We ran HSE06 on W18EuS35 (space group P3m1) and found that its calculated bandgap is 0.65 eV.
When Mn2Ba4O7 (space group Cmce) is calculated with r2SCAN, the calculated bandgap is 1.96 eV.